When tetragonal MgCd<sub>2</sub>ZnS<sub>4</sub> [P-42m, no. 111] is calculated with PET-MAD-S 1.6 (machine-learned potential) (remark: without LO-TO splitting), the ω<sub>max</sub>(Γ) is 343 1/cm.
We ran rVV10 on tetragonal TaNbO [P4mm, no. 99] (remark: without LO-TO splitting) and found that its ω<sub>max</sub>(Γ) is 406 1/cm.
We ran HSE06 hybrid DFT on orthorhombic Cd<sub>2</sub>LaPt [Cmcm, no. 63] (remark: without LO-TO splitting) and found that its ω<sub>max</sub>(Γ) is 143 1/cm.
When orthorhombic WMn<sub>2</sub>GaB<sub>4</sub> [Pmmm, no. 47] is calculated with DFT (PBEsol) (remark: without LO-TO splitting), the ω<sub>max</sub>(Γ) is 895 1/cm.
When Pb2CdBeS4 [P3m1] is calculated with PET-OMat-S (machine-learned potential) (remark: without LO-TO splitting), the ω<sub>max</sub>(Γ) is 508 1/cm.
We ran PET-OMat-S+D3(BJ) (machine-learned potential) on Al3GaInY2Sb7 [Cm, No. 8] (remark: without LO-TO splitting) and found that its ω<sub>max</sub>(Γ) is 355 1/cm.
When K2TeO2F4 [I4/m] is calculated with SevenNet-l3i5 (machine-learned potential) (remark: without LO-TO splitting), the ω<sub>max</sub>(Γ) is 791 1/cm.
When Au5Cu3 [P4/mmm] is calculated with EAM (force field) (remark: without LO-TO splitting), the ω<sub>max</sub>(Γ) is 189 1/cm.
We ran PET-OMat-S (machine-learned potential) on orthorhombic SnZn<sub>4</sub>S<sub>3</sub>Se<sub>2</sub> [Imm2, no. 44] (remark: without LO-TO splitting) and found that its ω<sub>max</sub>(Γ) is 296 1/cm.
We ran MACE-MPA-0 (machine-learned potential) on tetragonal MnRhAu [P4/nmm, no. 129] (remark: without LO-TO splitting) and found that its ω<sub>max</sub>(Γ) is 215 1/cm.
We ran DFT (PBEsol) on trigonal MgSnCl<sub>6</sub> [P312, no. 149] (remark: without LO-TO splitting) and found that its ω<sub>max</sub>(Γ) is 297 1/cm.
When monoclinic TaNb<sub>3</sub>N<sub>4</sub> [Cm, no. 8] is calculated with MACE-MPA-0 (machine-learned potential) (remark: without LO-TO splitting), the ω<sub>max</sub>(Γ) is 548 1/cm.
We ran DFT (PBEsol) on Mn2Fe5Zn [I4/mmm] (remark: doubtful; without LO-TO splitting) and found that its ω<sub>max</sub>(Γ) is 303 1/cm.
When hexagonal LaAu<sub>3</sub>Al<sub>2</sub> [P6/mmm, no. 191] is calculated with vdW-DF-cx (remark: without LO-TO splitting), the ω<sub>max</sub>(Γ) is 322 1/cm.
We ran PET-OMat-S (machine-learned potential) on monoclinic WAu<sub>3</sub>Ni [C2/c, no. 15] (remark: without LO-TO splitting) and found that its ω<sub>max</sub>(Γ) is 192 1/cm.
We ran SevenNet-l3i5 (machine-learned potential) on hexagonal Pt<sub>7</sub>Ge<sub>3</sub>Si [P-6m2, no. 187] (remark: without LO-TO splitting) and found that its ω<sub>max</sub>(Γ) is 338 1/cm.
We ran MACE-MPA-0+D3(BJ) (machine-learned potential) on monoclinic S<sub>2</sub>As<sub>2</sub>O<sub>9</sub> [P2<sub>1</sub>/c, no. 14] (under 0.5 GPa pressure) (remark: without LO-TO splitting) and found that its ω<sub>max</sub>(Γ) is 1225 1/cm.
When hexagonal MgZnSi [P6<sub>3</sub>/mmc, no. 194] is calculated with HSEsol (remark: without LO-TO splitting), the ω<sub>max</sub>(Γ) is 358 1/cm.
We ran MACE-MPA-0 (machine-learned potential) on Ta5Ni [P4/mmm] (remark: without LO-TO splitting) and found that its ω<sub>max</sub>(Γ) is 161 1/cm.
We ran HSE06+D3(BJ) on C2H6N10S2 [P-1] (at 3 GPa) (remark: without LO-TO splitting) and found that its ω<sub>max</sub>(Γ) is 3194 1/cm.
We ran DFT (PBEsol) on tetragonal Sr<sub>2</sub>PtZn<sub>3</sub>Ga<sub>4</sub> [P-4m2, no. 115] (remark: without LO-TO splitting) and found that its ω<sub>max</sub>(Γ) is 206 1/cm.
When tetragonal Nb<sub>2</sub>MoIr [P4/mmm, no. 123] is calculated with PET-MAD-S 1.6 (machine-learned potential) (remark: without LO-TO splitting), the ω<sub>max</sub>(Γ) is 234 1/cm.
We ran SOGGA on cubic RuNiPtIn [F-43m, no. 216] (remark: without LO-TO splitting) and found that its ω<sub>max</sub>(Γ) is 207 1/cm.
When monoclinic In<sub>2</sub>HgTe<sub>2</sub> [P2<sub>1</sub>/m, no. 11] is calculated with PET-OMAD-S (machine-learned potential) (remark: without LO-TO splitting), the ω<sub>max</sub>(Γ) is 122 1/cm.
When monoclinic ScHf<sub>2</sub>NbC<sub>4</sub> [P2/m, no. 10] is calculated with PET-OMAD-S (machine-learned potential) (remark: without LO-TO splitting), the ω<sub>max</sub>(Γ) is 676 1/cm.
We ran PET-OMat-S (machine-learned potential) on Ga3Al2P4Sb [Cm] (remark: without LO-TO splitting) and found that its ω<sub>max</sub>(Γ) is 423 1/cm.
When monoclinic C<sub>5</sub>Cl<sub>2</sub>BrI<sub>2</sub>N [P2<sub>1</sub>/c, no. 14] is calculated with rVV10 (remark: without LO-TO splitting), the ω<sub>max</sub>(Γ) is 1450 1/cm.
We ran PET-OMat-S (machine-learned potential) on monoclinic Sc<sub>2</sub>InSe<sub>4</sub>Cl [C2/m, no. 12] (remark: without LO-TO splitting) and found that its ω<sub>max</sub>(Γ) is 224 1/cm.
We ran PET-OMat-S (machine-learned potential) on TiV2TaC4 [P2/m] (remark: without LO-TO splitting) and found that its ω<sub>max</sub>(Γ) is 720 1/cm.
We ran rVV10 on triclinic C<sub>9</sub>H<sub>5</sub>N [P-1, no. 2] (under 0.5 GPa pressure) (remark: doubtful: the cell isn't fully relaxed; without LO-TO splitting) and found that its ω<sub>max</sub>(Γ) is 3135 1/cm.
We ran HSE06+D3(BJ) on Mg4Te2I3Br [Cm] (remark: without LO-TO splitting) and found that its ω<sub>max</sub>(Γ) is 307 1/cm.
When orthorhombic InAlNAs [Pmm2, no. 25] is calculated with DFT (PBEsol) (remark: without LO-TO splitting), the ω<sub>max</sub>(Γ) is 610 1/cm.